Calculated properties

PBEsol on r2SCAN geometries gives an added Mo atom in a-HfAl2O5 (charge +4, Fermi level at the gap centre, ⟨lowest-energy site⟩ averaged over the simulation cells) (remark: not checked against measurements; a learned potential made the glass; the glass settled further in some cells; this method may prefer other sites) a dissolution energy relative to bulk Mo of 2.78 eV.

binary-encounter-Bethe (BEB) theory on G0W0 levels//ωB97X-D3(BJ) gives gaseous Mo(CO)5(PMe3) (name: pentacarbonyl(trimethylphosphine)molybdenum) (remark: not checked against measurements) a total electron ionization cross section at 8 eV of 0.233 Å², a total electron ionization cross section at 10 eV of 1.45 Å², a total electron ionization cross section at 12 eV of 2.82 Å², a total electron ionization cross section at 15 eV of 5.26 Å², a total electron ionization cross section at 20 eV of 12.4 Å² and a total electron ionization cross section at 30 eV of 23.2 Å².

r2SCAN on r2SCAN+rVV10 geometries predicts that a C atom (in C3H9Si; bonded to 3 H and Si; C-Si 1.86 Å; one of 2 alike) of reacted SiMe3Cl (split into C3H9Si (on O) and Cl (on Zn)) on bare wurtzite ZnO(10-10) (coverage 0.75 per nm²) (remark: other products may be lower) has a Q_Bader of C (ground state) of -0.78 e, a q_Bader(C) with the core hole (hole charge included) of -1.43 e, a screening electrons gained by the adsorbate with the core hole (Bader count, which overstates charge transfer) of 0.13 and a highest minus lowest initial-state C 1s core-level shift (CLS) among like atoms of 0.12 eV.

PBE0-D3(BJ)//ωB97X-D3(BJ) predicts that the product complex of the gas-phase protolysis Al(N(CH3)2)3 + HBr → Al(N(CH3)2)2Br + HN(CH3)2 (singlet) (remark: not checked against measurements) has an enthalpy relative to the separated reactants at 298 K of -211.7 kJ/mol.

r2SCAN+rVV10 gives the band of the antisymmetric Si-C stretch of CH3 bonded to Si (mixed with the skeletal bend at Si bonded to two C and two O; rock of CH3 bonded to Si; one mode per cell) at the reacting site after the step O-H* + SiMe3(OEt) → O-SiMe2(OEt)* + CH4 on amorphous SiO2 with 4.1 OH/nm² (in-plane cell area of 1.5 nm²) (remark: one small patch, and a learned potential made the glass; the product may have lower forms) an average bond length for the stretching mode of 1.845 Å, a longitudinal Cartesian force constant between the bonded atoms of 16.3 eV/Å² and a portion of the band attributable to the stated motion of 53 %.

LAK on r2SCAN geometries predicts that an O atom (bonded to 4 In; 2.38 Å from the defect) at an O vacancy (charge +2; the missing O was bonded to 4 In; nearest metals In at 2.1 Å, In at 2.2 Å, In at 2.4 Å, In at 2.7 Å and In at 3.2 Å) in a-InGaO (In:Ga = 2:1) (remark: such values missed their lab check; a learned potential made the glass) has a ¹⁷O QCC (C_Q) of 1.67 MHz.

transition-state theory on r2SCAN+rVV10 gives the reaction Zn-O + H2S → Zn-SH + H-O of one molecule with one Zn-O bond in amorphous InGaZnO4 (at one 1.97 Å bond picked for a low transition state and for a low product, with the attacked Zn bonded to 4 O, and the leaving O to 2 Zn and 2 In at angles of 84°, 113° and 166° to the bond) (remark: not checked against measurements; a learned potential made the glass; other bonds change too; the search is unsure in glasses with a metal; includes the molecule's move from another atom, where it may react more easily; the attacked bond doesn't fully break; no tunnelling or back reaction) a log10 of the rate constant in s⁻¹ from the pre-reaction complex at 400 °C of 11.9 and a log10 of the rate constant in s⁻¹ from the pre-reaction complex at 900 °C of 12.3.

optB86b-vdW on r2SCAN geometries predicts that migration of the Cr interstitial in tantalum metal (space group Im-3m, No. 229) (remark: not checked against measurements; activation energies built on it missed their lab check) has an Em (3D) of 0.26 eV.

LAK on r2SCAN geometries predicts that an In atom (neighbours O at 2.11, 2.12, 2.14, 2.18 and 2.24 Å; nearest metal Zn at 3.13 Å; 2.67 Å from the defect) at interstitial H (charge +1; as a hydroxyl; nearest metals Zn at 2.4 Å, Zn at 2.4 Å, Zn at 2.4 Å, Zn at 2.6 Å and In at 2.7 Å) in amorphous oxide with a metal composition of In:Ga:Zn = 1:1:4 (remark: such values missed their lab check, which had only other elements; a learned potential made the glass; includes a lasting rearrangement of the glass) has a ¹¹⁵In quadrupolar coupling constant C_Q of 274 MHz and an EFG asymmetry parameter η of 0.30.

RPBE//rev-vdW-DF2 gives the reaction 1/2 [Cu(Me-amd)]2(g) + [Al(CH3)2Cl]2(g) → Cu(s) + Al(Me-amd)Cl2(g) + Al(CH3)3(g) + CH3(g) (Me-amd: N,N'-dimethylacetamidinate) (remark: this method missed its lab check, putting depositions too far uphill) an electronic energy of reaction of 0.90 eV, a reaction free energy at 200 °C with each gas at 1 bar of -0.51 eV, a reaction free energy at 300 °C with each gas at 1 bar of -0.78 eV and a reaction free energy at 400 °C with each gas at 1 bar of -1.04 eV.

rev-vdW-DF2 predicts that HCOOH on Cl/Ir(111) at an Cl precoverage of 7.8 atoms/nm² (in-plane cell area 1.03 nm²) (remark: this method missed its lab check on clean surfaces; the search may have missed a lower arrangement of the layer) has a ΔE_ads (negative for stable adsorption) of -0.29 eV.

HSE06 on r2SCAN geometries gives an H atom (neighbours In at 1.74 Å (which has 4 O), Zn at 2.19 Å (4 O); nearest O at 2.75 and 2.76 Å) at interstitial H (charge -1; as H on metal; nearest metals In at 1.7 Å, Zn at 2.2 Å, Ga at 3.0 Å, In at 3.1 Å and In at 3.5 Å) in amorphous oxide with a metal composition of In:Ga:Zn = 10:1:1 (remark: such values missed their lab check, which had only other elements; a learned potential made the glass; usually not the lowest form at this charge; includes a lasting rearrangement of the glass) a C_Q(²H) of 0.064 MHz and an EFG asymmetry parameter η of 0.04.

binary-encounter-Bethe (BEB) theory on G0W0 levels//ωB97X-D3(BJ) predicts that gaseous NMe2 (name: dimethylaminyl radical) (remark: not checked against measurements) has a Maxwellian EII rate coefficient at kT_e = 2 eV of 1.6e-16 m³/s, a Maxwellian EII rate coefficient at kT_e = 3 eV of 1.4e-15 m³/s, a Maxwellian EII rate coefficient at kT_e = 5 eV of 9.5e-15 m³/s and a Maxwellian EII rate coefficient at kT_e = 10 eV of 5.3e-14 m³/s.

r2SCAN+rVV10 predicts that Mg/Zr co-substituted wurtzite GaN with cation-site fractions of 8.33% Mg and 8.33% Zr (ε = +2% (biaxial), (0001) film, Ga40Mg4Zr4N48 SQS supercell, collective wurtzite-to-wurtzite inversion via the layered-hexagonal geometry) (remark: not checked against measurements) has a polarization switching barrier of 339.8 meV per formula unit, an energy difference between the reversed and initial states at fixed dopant positions of 1.4 meV per formula unit and a Psp (half the switching charge along c) of 117.3 μC cm⁻².

harmonic transition-state theory on r2SCAN+rVV10//rev-vdW-DF2 gives the Ru(acac)2(CO)2* → Ru(CH3C(O)CHC(CH2)O)(acac)(CO)2* + H* step on ruthenium (0001) bearing 12.6 adsorbed Si atoms per nm² (1.59 nm² cell, acac: acetylacetonate) (remark: the same calculation in rev-vdW-DF2 missed its lab check on clean surfaces' barriers; the layer has a lower arrangement that the search missed; the search may have missed a lower arrangement of the layer; DFT didn't follow the whole path; may be too fast, as any rise to the separated fragments isn't counted) a log10 γ at 300 °C, γ = reaction probability per gas-surface collision of -0.5.

HSE06 on r2SCAN+rVV10 geometries predicts that single-layer NbOI2 with the NbOI2 structure (at +2% strain along the halogen-bridged axis with the other axis held, in a form with no polar shift, on the polar form's lattice) (remark: not checked against measurements) has an energy difference ΔE (this structure minus the polar one) of 54.87 meV per 8-atom cell.